Calculated properties

compound  space group  case  method  shortest bond length of F at the dislocation core in the +1 charge state [angstrom]  Loewdin partial charge of the fluorine atom at the dislocation core, for overall defect charge +1 [e]  distance from the dislocation core center to the most stable site, q = +1 [angstrom]  Voronoi excess volume, before segregation, of its most favourable core site at charge +1 [%]
elemental silicon  Fd3̄m, cubic  vacancy-type Frank partial with interstitial F at its core,, Burgers vector 1/3⟨111⟩, line along ⟨110⟩, fault plane (111), core structure: 5/7 ring, with every atom fourfold, one defect per 15.4 Å of line  r²SCAN  1.82  -0.42  2.8  4.2